Computed values

According to r2SCAN meta-GGA, Cd8Zn3HgS2Se10 in P1 has a cell volume per atom of 27 Å³ per atom.
At the DFT-LDA level, MoTe8W3 in Pm, #6 shows a D(E) averaged from about 0.4 eV below to about 0.4 eV above EF of 0.317 states/eV per atom.
At the rev-vdW-DF2 level, a two-dimensional crystal of HO3PSn in Cc, #9 (1 layer) shows an energy of cleavage of 0.3 J/m^2.
At the revTPSS level, a Sn-for-Cr substitution (Sn(Cr)) in fcc chromium dihydride (1 in 8) (remark: not the ground state; doubtful: it includes the strain energy of another functional's geometry) shows a substitution energy of 1.1 eV.
At the r2SCAN meta-GGA level, titanium monoselenide (TiSe) in Pnma, #62 shows a D(E) averaged from about 0.4 eV below to about 0.4 eV above EF of 0.579 states/eV per atom.
At the r2SCAN meta-GGA level, a (001)-oriented surface of NbPS in Immm, #71 (12.0 Å film) (remark: doubtful: it includes the strain energy of another functional's geometry) shows a surface formation energy of 1.3 J/m^2.
At the PET-OMat-S (machine-learned potential) level, Cd2S3Se2Zn3 in R3m, #160 shows a second-order elastic constant C44 of 19.77 GPa.
At the PBE+D3(BJ) level, a sheet of Sn2TeSSe2 in P2/m (1 layer) shows an E_form of -0.2 eV per atom.
At the DFT (PBE) level, Fe3Ni2 in R-3m, #166 shows an E_form of 0.0 eV per atom.
At the rev-vdW-DF2 level, a (001)-oriented surface of GeSi3Ti2 in P2/c, #13 (8.6 Å film) shows a D(E) averaged from about 0.2 eV below to about 0.2 eV above EF of 0.697 states/eV per atom.
According to PET-OMat-S (machine-learned potential), a neutral vacant Ti site (Va(Ti)) in titanium nitride (TiN) in P63/mmc, #194 (36-atom cell, N-rich) has a ΔEf of 0.9 eV.
According to PBE+D3(BJ), a two-dimensional crystal of MoS4Ta in Pm, #6 (2 layers) has a WF of 5.9 eV.
According to r2SCAN meta-GGA, an Ag-for-Cd substitution (Ag(Cd)) (site 1 of 2) in CdMgO3Zn in Cm, #8 (16.7% Ag) has a lattice parameter a of 12.35 Å, a unit-cell parameter b of 3.315 Å, a lattice constant c of 8.031 Å, a mean dopant-site bond length (CN = 4) of 2.188 Å and a change in average atomic volume of -0.527 %.
According to DFT (PBE), a (0001)-oriented surface of hcp palladium (13.7 Å film) has a WF of 5.3 eV. Measurements on Pd (fcc (A1), Fm-3m) find a work function of 4.99 eV.
According to DFT (PBE), RhCoCuNi in Pmm2 has a net magnetic moment μ of 0.8 Bohr magnetons per atom.
According to HSE06@PBE, the (010) surface of HfZrO4 in Cmmm (13.8 Å film) has a CBM depth below vacuum of 3.1 eV.